At the DD-r2SCAN level, Sn on Hf's site next to interstitial Li in monoclinic HfO2 (P21/c) (net spin 0 μB at charge +1 and 1 μB at charge 0) (remark: one charge is never the lowest (negative U); the host also self-traps holes; such values missed their lab check) shows a photoluminescence linewidth at 0 K for recombination of a valence-band hole with the defect in charge state 0 of 0.61 eV.
According to PBEsol on r2SCAN geometries, an extra Ag atom in amorphous Zr2Al2O7 (Fermi level at mid-gap) (remark: not checked against measurements; a learned potential made the glass) has an energetically favored charge state of 1 e.